Simulation summary

Q: What does ωB97X-D3(BJ) give for the vapor-phase conversion of RhH(CO)3 into RhH2(SiHCl2)(CO)3 via SiH2Cl2 oxidative addition?
A: The Rh Hirshfeld charge (first reactant) is 0.07 e, the length of the reacting Si–H bond in the second reactant is 1.47 angstrom, the Mayer bond index for the Si-H bond that reacts in the second reactant is 0.94 and the net atomic charge of Si in the second reactant from Hirshfeld analysis is 0.35 e.

Task: estimate the ωB97X-D3(BJ) result for the gas-phase oxidative addition RhCl(CO) + N2H4 → Rh(NH2)2Cl(CO).
Answer: Rh Hirshfeld charge (first reactant) 0.40 e, length of the N-N bond of the second reactant that undergoes reaction 1.42 angstrom, Mayer bond order (MBO) of the second reactant's reacting N–N bond 1.08 and Hirshfeld charge q(N) at the reaction centre of the second reactant -0.23 e